Simulation summary

* amorphous HfO2 with 6.7 OH per square nanometre, following O-H* + WF6 → O-WF5* + HF, reaction WF5* + H2 → WHF4* + HF, 1.19 nm² supercell, gas pressure 10 Pa: transition-state theory on rev-vdW-DF2//r2SCAN+rVV10 (remark: not checked against measurements; one patch of a glass that a learned potential made; the precursor's own reaction is doubtful) Arrhenius activation energy of the reaction from the adsorbed state (250 °C) 1.61 eV, log10 of the rate constant of the reaction from the adsorbed state in s⁻¹ (250 °C) -5.0, log10 of the reverse rate constant in s⁻¹ (250 °C) 3.6, Arrhenius activation energy of desorption of the gaseous product (250 °C) 0.28 eV, log10 of the rate constant of desorption of the gaseous product in s⁻¹ (250 °C) 12.8, log10 of the reaction probability per collision (250 °C) -18.5
* amorphous SiO2 with 4.1 OH per nm², reaction O-H* + MoCl5 → O-MoCl4* + HCl at a full inhibitor layer of (dimethylamino)dimethyl(octyl)silane (bound by SiMe2(nOct)(NMe2) + H* → SiC10H23* + C2H7N; 2.8 per nm²), less one molecule per cell,, 1.45 nm² cell, gas at 10 Pa: transition-state theory on rev-vdW-DF2//r2SCAN+rVV10 (remark: not checked against measurements; one patch of a glass that a learned potential made; the reference layer relaxed to a lower form; the slab has a lower form; with estimated vibrations) log10 of the net rate per site in s⁻¹, ignoring competing reactions (250 °C) -3.1, log10 of the net rate per site in s⁻¹, ignoring competing reactions (400 °C) -2.9, log10 of the net rate per site in s⁻¹, ignoring competing reactions (550 °C) -2.7
* bare ruthenium(10-10), reaction Ru(EtCp)2 → C14H17Ru* + H* (by C-H scission; Ru(EtCp)2 = bis(ethylcyclopentadienyl)ruthenium) at a full inhibitor layer of (dimethylamino)trimethylsilane (bound by SiMe3(NMe2) → SiC5H14N* + ½ H2; 2.2 per nm²), 0.92 nm² periodic slab model: rev-vdW-DF2//r2SCAN+rVV10 (remark: not checked against measurements; its electronic state is in doubt; r2SCAN+rVV10's magnetism here may be an artefact) transition-state energy (relative to the separated reactants) -0.10 eV, activation barrier (from the adsorbed state) 0.87 eV, shift of the transition-state energy by the inhibitor (inhibited less uninhibited surface, each at its best site) 3.18 eV, reaction energy (from the separated reactants to the adsorbed products) -0.77 eV
* bare cobalt(0001), reaction Hf(NEtMe)4 → C12H31HfN4* + H* (by C-H scission; Hf(NEtMe)4 = tetrakis(ethylmethylamido)hafnium), 1.47 nm² periodic slab model: optB88-vdW//r2SCAN+rVV10 (remark: r2SCAN+rVV10 missed its lab check on barriers) activation barrier (from the adsorbed state) 0.67 eV, transition-state energy (relative to the separated reactants) -1.61 eV
* amorphous Al2O3 with 7.2 OH/nm², reaction [C8H17O3P]H* + MoO2Cl2 → [C8H17O3P]MoO2Cl* + HCl at a full inhibitor layer of octylphosphonic acid (bound by OctPO3H2 → OctPO3H2*; 4.5 per nm²), 1.11 nm² supercell, gas pressure 10 Pa: transition-state theory on optB88-vdW//r2SCAN+rVV10 (remark: not checked against measurements; from a constrained structure, not a true saddle; one patch of a glass that a learned potential made; the constraint may raise the top; the products lie above the transition state; the reference layer relaxed to a lower form; the slab has a lower form; with estimated vibrations) Arrhenius activation energy of the reaction from the adsorbed state (400 °C) 1.51 eV, log10 of the rate constant of the reaction from the adsorbed state in s⁻¹ (400 °C) 1.1, log10 of the reaction probability per collision (400 °C) -12.7
* bare TiN(100), HfCl4 adsorbed on a full inhibitor layer of aniline (bound by aniline → C6H6N* + ½ H2; 4.5 per nm²), less one molecule per cell,, 1.78 nm² cell, gas at 10 Pa: transition-state theory on rev-vdW-DF2//r2SCAN+rVV10 (remark: not checked against measurements; with estimated vibrations) log10 of the equilibrium fractional coverage by the intact molecule, ignoring reactions (250 °C) -9.4
* bare copper(100), reaction Ru(EtCp)2 → C14H17Ru* + H* (by C-H scission; Ru(EtCp)2 = bis(ethylcyclopentadienyl)ruthenium) at a full inhibitor layer of (dimethylamino)trimethylsilane (bound by SiMe3(NMe2) → SiC5H14N* + ½ H2; 2.0 per nm²), less one molecule per cell,, 1.01 nm² supercell, gas pressure 10 Pa: transition-state theory on rev-vdW-DF2//r2SCAN+rVV10 (remark: not checked against measurements; crowded by its periodic images; with estimated vibrations) Arrhenius activation energy of the reaction from the adsorbed state (250 °C) 1.03 eV, log10 of the rate constant of the reaction from the adsorbed state in s⁻¹ (250 °C) 3.7
* bare Mo(110), reaction MoO2Cl2 → MoO2Cl* + Cl* at a full inhibitor layer of CF3C2H4SH (bound by CF3C2H4SH → C3H4SF3* + ½ H2; 5.9 per nm²), less one molecule per cell,, 1.54 nm² cell, gas at 10 Pa: transition-state theory on optB88-vdW//r2SCAN+rVV10 (remark: not checked against measurements; from a constrained structure, not a true saddle; the rate leaves out the wait in a deeper state, so may be far too fast; the reference layer relaxed to a lower form; the top may be a constrained point on the way into the layer; the top of the way in, as none of the reaction's own was located; with estimated vibrations) log10 of the rate constant of the reaction from the adsorbed state in s⁻¹ (400 °C) 7.1
* wurtzite-structure (B4) CoO(0001) with 5.7 bridging OH per nm², standing in for the native oxide of cobalt, reaction O-H* + SiMe2(NMe2)2 → O-SiMe2(NMe2)* + HNMe2 (SiMe2(NMe2)2 = bis(dimethylamino)dimethylsilane), 1.40 nm² periodic slab model: r2SCAN+rVV10 Bader charge of the reacting O atom at the transition state -1.26 e, Bader charge of the reacting H atom at the transition state 0.52 e, Bader charge of the reacting Si atom at the transition state 3.04 e, Bader charge of the reacting N atom at the transition state -1.37 e
* β-Si3N4(0001) with 6.0 OH and 6.0 NH per nm², carrying the product of O-H* + Ru(EtCp)(dmpd) → O-Ru(EtCp)* + Hdmpd, reaction Ru(EtCp)* + H2 → RuH(EtCp)* + H* (with that H on an atom that held the fragment), 1.50 nm² periodic slab model: r2SCAN+rVV10 (remark: the reference surface relaxed to a lower form; the slab has a lower form) H-O distance at the transition state (a bond that the reaction forms) 1.28 Å, Ru-H distance at the transition state (a bond that the reaction forms) 1.72 Å, H-H distance at the transition state (a bond that the reaction breaks) 1.10 Å, lower bound on the transition state's imaginary frequency 1152 cm-1, zero-point correction to the transition-state energy (relative to the separated reactants) 0.10 eV
* hydroxylated wurtzite ZnO(0001) (5.6 bridging OH/nm²), reaction RuCp2 → Ru(C5H5)* + C5H5* (RuCp2 = bis(cyclopentadienyl)ruthenium), 1.08 nm² supercell, gas pressure 10 Pa: transition-state theory on HSE06-D3(BJ)//r2SCAN+rVV10 (remark: r2SCAN+rVV10 missed its lab check on sticking probabilities; from a constrained structure, not a true saddle; the polar slab has an unscreened field; with estimated vibrations) log10 of the rate constant of the reaction from the adsorbed state in s⁻¹ (250 °C) -1.5
* bare tungsten(110), reaction C4H10N* + H2O → BuNH2 + OH* at a full inhibitor layer of butylamine (bound by BuNH2 → C4H10N* + ½ H2; 6.1 per nm²), 1.48 nm² supercell, gas pressure 10 Pa: transition-state theory on optB88-vdW//r2SCAN+rVV10 (remark: r2SCAN+rVV10 missed its lab check on layers' densities and losses) Arrhenius activation energy of the reaction from the adsorbed state (250 °C) 0.63 eV, log10 of the rate constant of the reaction from the adsorbed state in s⁻¹ (250 °C) 3.7, log10 of the reaction probability per collision (250 °C) -8.8
* native-oxide model for ruthenium consisting of a disordered RuO2 layer on Ru(0001) with 3.8 OH per square nanometre, reaction HfCp(OMe)3 → Hf(OMe)3* + C5H5* (HfCp(OMe)3 = (cyclopentadienyl)trimethoxohafnium), 1.57 nm² supercell, gas pressure 10 Pa: transition-state theory on r2SCAN+rVV10 (remark: this method missed its lab check on sticking probabilities; a lower path may exist; includes a change of the surface's moments; includes a rearrangement of the surface; one patch of a glass that a learned potential made; with estimated vibrations) log10 of the prefactor of the reaction from the adsorbed state in s⁻¹ (250 °C) 12.5, log10 of the rate constant of the reaction from the adsorbed state in s⁻¹ (250 °C) -2.7
* bare Pt(111), reaction HfCl4 → HfCl3* + Cl* at a full inhibitor layer of pyridine (bound by pyridine → C5H4N* + ½ H2; 4.2 per nm²), less one molecule per cell,, 1.67 nm² cell: optB88-vdW//r2SCAN+rVV10 (remark: not checked against measurements; the inhibitors move aside, over an unknown barrier) reaction energy (from the separated reactants to the adsorbed products) -1.13 eV
* OH-terminated a-MoO3 (4.1 OH/nm²) as a model for molybdenum native oxide, reaction O-H* + Ru(EtCp)2 → O-Ru(EtCp)* + EtCpH (Ru(EtCp)2 = bis(ethylcyclopentadienyl)ruthenium) at a full inhibitor layer of (dimethylamino)trimethylsilane (bound by SiMe3(NMe2) + H* → SiC3H9* + C2H7N; 2.7 per nm²), less one molecule per cell,, 1.46 nm² supercell, gas pressure 10 Pa: transition-state theory on optB88-vdW//r2SCAN+rVV10 (remark: not checked against measurements; a lower path may exist; from a constrained structure, not a true saddle; one patch of a glass that a learned potential made; with estimated vibrations) Arrhenius activation energy of the reaction from the adsorbed state (250 °C) 2.31 eV, log10 of the rate constant of the reaction from the adsorbed state in s⁻¹ (250 °C) -9.0, log10 of the reverse rate constant in s⁻¹ (250 °C) 0.4, log10 of the reaction probability per collision (250 °C) -13.8